Simulation summary

When Nb in Fd3̄m is calculated with LDA (VWN) (remark: doubtful: it includes the strain energy of another functional's geometry), the total energy with respect to the body-centered cubic phase is 192.8 meV atom⁻¹.